First-principles data

- the gas-phase reaction Si(CH3)3(OCH3) + Si(NH2)4 → Si(CH3)3(NHSi(NH2)3) + CH3OH, second reactant: a molecular model of an amino group; surface modeled: silicon nitride: ωB97X-D3(BJ) Si–O bond distance (reacting bond, first reactant) 1.66 angstrom, Mayer bond order of the reacting Si-O bond in the first reactant 1.12, Hirshfeld charge of Si in the first reactant 0.43 e, length of the reacting H–N bond in the second reactant 1.01 angstrom, Mayer bond order of the reacting H-N bond in the second reactant 0.95
- third transition state in the aqueous cleavage of the Si-O bond of Si(OH)3-OAl(OH)3⁻ (a cluster model of a silicate of Al) by HF, 3 further explicit waters, etchant at 1 mol/L, associative path; at this point: Si-O breaks: B3LYP-D4/C-PCM silicon–oxygen separation along the bond to the leaving group 2.289 angstrom, modulus of the imaginary frequency ωi 129 cm^-1
- the first intermediate in the aqueous cleavage of the Si-O bond of Si(OSi(OH)3)2F-OSi(OH)3 (a cluster model of SiO2) by water, 3 further explicit waters, in pure water, associative path; at this point: adduct: B3LYP-D4/C-PCM silicon–oxygen separation along the bond to the leaving group 1.685 angstrom
- first transition state for Si-O bond cleavage by HF with H3O⁺ in the SiO2 cluster model Si(OSiH3)2F-OSiH3 in water, 3 further explicit waters, etchant at 1 mol/L, its parts already together, associative path; at this point: Si-F forms and H transfer: B3LYP-D4/C-PCM silicon–oxygen separation along the bond to the leaving group 1.621 angstrom, modulus of the imaginary frequency ωi 184 cm^-1, forming Si–F bond distance 2.136 angstrom, entering group–reaction centre–leaving group angle 83 deg
- first transition state in the aqueous cleavage of the Si-O bond of Si(OH)2-O in the ring Si(OH)2O(Si(OH)2O)2 (a cluster model of strained SiO2) by F⁻, 3 further explicit waters, etchant at 1 mol/L, associative path; at this point: Si-F forms: B3LYP-D4/C-PCM silicon–oxygen separation along the bond to the leaving group 1.655 angstrom, modulus of the imaginary frequency ωi 170 cm^-1, forming Si–F bond distance 2.127 angstrom, entering group–reaction centre–leaving group angle 84 deg
- second transition state in the aqueous cleavage of the Si-O bond of Si(OSiH3)3-OH (a cluster model of SiO2) by OH⁻, 3 further explicit waters, etchant at 1 mol/L, associative path; at this point: Si-O breaks and 2 H transfers: B3LYP-D4/C-PCM silicon–oxygen separation along the bond to the leaving group 2.114 angstrom, modulus of the imaginary frequency ωi 202 cm^-1
- the second transition state in the aqueous cleavage of the Si-O bond of Si(OH)3-OSiH3 (a cluster model of SiO2) by F⁻, 3 further explicit waters, etchant at 1 mol/L, associative path; at this point: Si-O breaks: B3LYP-D4/C-PCM silicon–oxygen separation along the bond to the leaving group 2.361 angstrom, modulus of the imaginary frequency ωi 112 cm^-1
- gas-phase reaction Si(OCH3)3(CH2CH2CH3) + SiH(OSiH3)3 → Si(OCH3)2(CH2CH2CH3)(Si(OSiH3)3) + CH3OH, second reactant: a molecular model of a hydride; surface modeled: silica: ωB97X-D3(BJ) Si–O bond distance (reacting bond, first reactant) 1.64 angstrom, Mayer bond order of the reacting Si-O bond in the first reactant 1.21, Hirshfeld charge of Si in the first reactant 0.51 e, length of the reacting H–Si bond in the second reactant 1.47 angstrom, Mayer bond order of the reacting H-Si bond in the second reactant 0.97